DFT results

r2SCAN meta-GGA run on barium zinc oxide(011̄2) in P3₁21 (remark: on (01−12), C next to Ba, H to O) finished: r2SCAN energy of CH₄ fragments coadsorbed on neighboring sites = 0.38 eV